r2SCAN predicts that Pb2SnSeTe2 (Immm) has a mean electron effective mass of 0.14 electron masses.
MACE-MPA-0 (machine-learned potential) predicts that BaSr2Sc4O9 (R-3m) has a formation energy of -3.37 eV per atom.
PBEsol gives SrNiMnGe2 (I-4m2) a net magnetic moment of 0.55 μB per atom.
rMS-RPBEl predicts that Co2AgCuAl6 (P3m1) (remark: doubtful: it includes the strain energy of another functional's geometry) has a formation energy of -0.30 eV per atom.
PBEsol gives CsSnTe2 (I4/mcm) a formation energy of -0.55 eV per atom.
PBEsol predicts that PbMg2SeTe2 (P3m1) (at 2 GPa) has a volume of 32.6 Å³ per atom.
MACE-MPA-0 (machine-learned potential) gives HfGe7N8O4 (Imm2) a formation energy of -0.69 eV per atom.
r2SCAN+rVV10 gives HfPtS3Te (P3m1) (+3% uniaxial strain parallel to [0001]) an onset of strong absorption (10 per μm) of 1.468 eV, a reflectance at 589 nm of 36.26 %, a refractive index at 589 nm of 3.445, an extinction coefficient at 589 nm of 1.364, a refractive index at 193 nm of 2.329 and an extinction coefficient at 193 nm of 1.970.
PBEsol predicts that La4Zn4SiGe3 (C2) has a lattice constant a of 6.026 Å, a lattice constant b of 14.61 Å, a lattice constant c of 6.026 Å, a density of 6.655 g/cm³, a mean distance to the nearest neighbour of 2.693 Å and a β of the conventional cell of 90.22 °.
MACE-MPA-0 (machine-learned potential) gives Ru3Ni2Cu (P3m1) a lowest optical phonon at the zone centre (negative if imaginary) of 65.64 cm⁻¹.
PBEsol gives RaCaScPO6 (F-43m) (remark: without LO-TO splitting) a highest zone-center phonon frequency of 760 cm⁻¹.
r2SCANh gives selenium disulfide (SeS2) (R-3m) a calculated smallest direct gap of 1.525 eV.
RPA@PBEsol predicts that CrRh2Sn (Fm-3m) (remark: doubtful: it includes the strain energy of another functional's geometry) has a formation energy of -0.34 eV per atom.
WC gives a two-dimensional (2D) nanosheet of lead iodide (PbI2) a mean electron effective mass of 0.25 electron masses.
HSE06 predicts that Cd3PbS3Se (Amm2) has a mean electron effective mass of 0.24 electron masses.
r2SCAN predicts that A15 Mo3Sn (Pm-3n) has a volume of 16.6 Å³ per atom.